Computed values

the gas-phase ligand exchange AlH(CH3)2 + SiH4 → AlH2(CH3) + SiH3CH3; transition-state theory with Eckart tunneling on r2SCAN-D4//ωB97X-D3(BJ) (remark: not checked against measurements); log10 of the rate constant in cm³ molecule⁻¹ s⁻¹ (100 °C, high-pressure limit) -25.4; log10 of the rate constant in cm³ molecule⁻¹ s⁻¹ (200 °C, high-pressure limit) -22.9; log10 of the rate constant in cm³ molecule⁻¹ s⁻¹ (300 °C, high-pressure limit) -21.3; log10 of the rate constant in cm³ molecule⁻¹ s⁻¹ (400 °C, high-pressure limit) -20.1
otherwise clean GaAs(111)A-2x2, reaction AsH3(g) + Cl* → AsH2* + HCl(g) (exchange with a surface group; the molecule's H atom bonds to the surface group's Cl atom, and the rest of the molecule stays on the surface) at a surface Ga atom, a neighbouring As bears H, 1.66 nm² cell; transition-state theory on ωB97M-V//r2SCAN+rVV10 (remark: not checked against measurements; the products lie above the transition state); log10 of the rate of crossing the barrier in s⁻¹ (from the gas at 1 Torr, per free site, 400 °C) -4.7; log10 of the rate of crossing the barrier in s⁻¹ (from the gas at 1 Torr, per free site, 550 °C) -3.4; log10 of the rate of crossing the barrier in s⁻¹ (from the gas at 1 Torr, per free site, 700 °C) -2.4; log10 of the rate constant of crossing the barrier in s⁻¹ (from the adsorbed state, 400 °C) 1.5; log10 of the rate constant of crossing the barrier in s⁻¹ (from the adsorbed state, 550 °C) 3.4; log10 of the rate constant of crossing the barrier in s⁻¹ (from the adsorbed state, 700 °C) 4.8
B4C (Cm), Bi on C's site, on the 2a site with 6 B neighbours at a mean 1.74 Å; r2SCAN with HSE06 band edges (remark: this method missed its lab check on levels); zero phonon line (hole capture at charge -1) 2.64 eV; relaxation energy (hole capture at charge -1) 0.42 eV; mean phonon energy (hole capture at charge -1) 86 meV; lower bound on the Huang Rhys factor (hole capture at charge -1) 4.9; classical barrier to nonradiative capture (hole capture at charge -1) 2.96 eV; emission width at 300 K (hole capture at charge -1) 0.46 eV
amorphous In-Ga mixed oxide with a molar In-to-Ga ratio of 1:5, O atom (bonded to 3 Ga; 3.16 Å from the defect) at an O vacancy holding one H (charge -1; as H on metal; the missing O was bonded to 1 In and 2 Ga; nearest metals Ga at 1.4 Å, Ga at 1.6 Å, In at 2.4 Å, Ga at 2.9 Å and Ga at 3.4 Å); HSE06 on r2SCAN geometries (remark: such values missed their lab check; a learned potential made the glass; metals trap two of the electrons, and in HSE06 such forms are almost never as stable as charge +1); quadrupole coupling C_Q of ¹⁷O 4.47 MHz